Computed values

NaCeMgBr₆ (No. 163) by r2SCAN+U shifted to the HSE06 gap -> onset of direct absorption at 1 per μm 6.08 eV, computed onset above band gap 1.25 eV, onset of direct absorption at 10 per μm 7.03 eV, direct absorption at 589 nm 0.00 per μm, efficiency of an ideal solar cell 0.5 μm thick by direct absorption 0.0 %
Cs3Sb2Br3Cl6 (P-3m1) by r2SCAN+rVV10 shifted to the HSE06 gap -> onset of direct absorption at 1 per μm 2.86 eV, computed onset above band gap 0.20 eV, onset of direct absorption at 10 per μm 3.00 eV, direct absorption at 589 nm 0.00 per μm, efficiency of an ideal solar cell 0.5 μm thick by direct absorption 5.8 %
rubidium strontium fluoride (RbSrF₃) (No. 127) by r2SCAN shifted to the HSE06 gap -> onset of direct absorption at 1 per μm 8.17 eV, computed onset above band gap 0.05 eV, onset of direct absorption at 10 per μm 9.11 eV, direct absorption at 589 nm 0.00 per μm, efficiency of an ideal solar cell 0.5 μm thick by direct absorption 0.0 %
TlMgUCl₆ (No. 163) by r2SCAN+U shifted to the HSE06 gap -> onset of direct absorption at 1 per μm 3.10 eV, computed onset above band gap 0.01 eV, onset of direct absorption at 10 per μm 3.42 eV, direct absorption at 589 nm 0.00 per μm, efficiency of an ideal solar cell 0.5 μm thick by direct absorption 3.3 %
Fr₃AuCl₂ (No. 71) by r2SCAN+rVV10 shifted to the HSE06 gap -> onset of direct absorption at 1 per μm 3.58 eV, computed onset above band gap 0.17 eV, onset of direct absorption at 10 per μm 3.75 eV, direct absorption at 589 nm 0.00 per μm, efficiency of an ideal solar cell 0.5 μm thick by direct absorption 0.9 %
Nd₂CuGe₂O₈ (No. 8) by r2SCAN shifted to the HSE06 gap (remark: 4f levels left out) -> onset of direct absorption at 1 per μm 4.08 eV, computed onset above band gap 0.12 eV, onset of direct absorption at 10 per μm 4.09 eV, direct absorption at 589 nm 0.00 per μm, efficiency of an ideal solar cell 0.5 μm thick by direct absorption 0.0 %
PbAl2GeO6 (C2/c) by r2SCAN shifted to the HSE06 gap + spin-orbit coupling -> onset of direct absorption at 1 per μm 4.73 eV, computed onset above band gap 0.04 eV, onset of direct absorption at 10 per μm 4.93 eV, direct absorption at 589 nm 0.00 per μm, efficiency of an ideal solar cell 0.5 μm thick by direct absorption 0.0 %
K2RuO3 (P63/m) by r2SCAN shifted to the HSE06 gap -> onset of direct absorption at 1 per μm 3.40 eV, computed onset above band gap 0.01 eV, onset of direct absorption at 10 per μm 4.98 eV, direct absorption at 589 nm 0.00 per μm, efficiency of an ideal solar cell 0.5 μm thick by direct absorption 0.6 %